Calculations on a N–H defect pair (N(O)–H(i)) in cubic In2O3 (charge 0, C1 symmetry, local vibrational mode: the highest of 4, mainly a stretch of N-H) with r2SCAN meta-GGA yield an isotope shift of the harmonic wavenumber (D in place of the defect's H) of -899.8 cm-1, a harmonic H/D wavenumber ratio (D in place of the defect's H) of 1.370 and an isotope shift of the harmonic wavenumber (¹⁵N in place of ¹⁴N at the defect's N) of -7.0 cm-1. With r2SCAN meta-GGA, we obtain for a H–H defect pair (H(i)–H(i)) in 2H-MoS2 (2H polytype, at the measured lattice, charge 0, Ci symmetry, local vibrational mode: the highest of 4, mainly a stretch of H-H) an isotope shift of the harmonic wavenumber (D in place of H at both of the defect's H) of -1200.2 cm-1 and a harmonic H/D wavenumber ratio (D in place of H at both of the defect's H) of 1.414. Calculations on a C–C defect pair (C(i)–C(i)) in 4H-SiC (4H polytype, charge +2, Cs symmetry, local vibrational mode: the 4th highest of 4, in a phonon gap) with r2SCAN meta-GGA (remark: its lab check passed, but had no case like this) yield an isotope shift of the harmonic wavenumber (¹³C in place of ¹²C at both of the defect's C) of -4.1 cm-1 and an isotope shift of the harmonic wavenumber (¹³C in place of ¹²C at a C 1.36 Å from the defect's C) of -12.0 cm-1. With r2SCAN meta-GGA, we obtain for a Fe–N defect pair (Fe(Ga)–N(i)) in wurtzite GaN in P63mc (charge -1, Cs symmetry, local vibrational mode: the 3rd highest of 3, in a phonon gap) (remark: its lab check passed, but had no case like this) an isotope shift of the harmonic wavenumber (¹⁵N in place of ¹⁴N at the defect's N) of -6.8 cm-1 and an isotope shift of the harmonic wavenumber (¹⁵N in place of ¹⁴N at an N 1.40 Å from the defect's N) of -4.7 cm-1.